Within r2SCAN+rVV10, MoCl5 adsorbed on a full inhibitor layer of (3-aminopropyl)triethoxysilane (bound by APTES + H* → SiC7H18NO2* + C2H6O; 1.4 per nm²), less one molecule per cell, on a-SiO2 with a surface OH coverage of 4.1 per nm² (1.45 nm² supercell) (remark: one patch of a glass that a learned potential made; the slab has a lower form) is found to have a shortest distance from the molecule's Cl to the surface's H of 2.18 Å, a shortest distance from the molecule's Mo to an inhibitor's N of 2.29 Å, a height of the precursor's Mo above the undisturbed layer's top heavy atom of -0.9 Å and a net Bader charge of the adsorbed molecule of -0.16 e.
MoCl5 adsorbed on a full inhibitor layer of methanesulfonic acid (bound by MeSO3H + OH* → CH3SO3* + H2O; 3.6 per nm²) on a-Al2O3 with a surface OH coverage of 7.2 per nm² (1.11 nm² supercell) was studied in r2SCAN+rVV10 (remark: one patch of a glass that a learned potential made; the slab has a lower form), where its shortest distance from the molecule's Cl to the surface's H equals 2.12 Å, its shortest distance from the molecule's Mo to an inhibitor's O equals 2.11 Å, its height of the precursor's Mo above the undisturbed layer's top heavy atom equals 0.6 Å and its net Bader charge of the adsorbed molecule equals -0.11 e.
Dichlorobis(cyclopentadienyl)hafnium adsorbed on a full inhibitor layer of acetylacetone (enol) (bound by Hacac + NH2* → C5H7O2* + NH3; 3.4 per nm²), less one molecule per cell, on non-crystalline Si3N4 with 4.3 surface NH2 and 4.3 surface NH per square nanometer (1.16 nm² supercell) was studied in r2SCAN+rVV10 (remark: one patch of a glass that a learned potential made; the slab has a lower form), where its shortest distance from the molecule's Cl to the surface's H equals 2.59 Å, its height of the precursor's Hf above the undisturbed layer's top heavy atom equals 1.1 Å and its net Bader charge of the adsorbed molecule equals 0.00 e.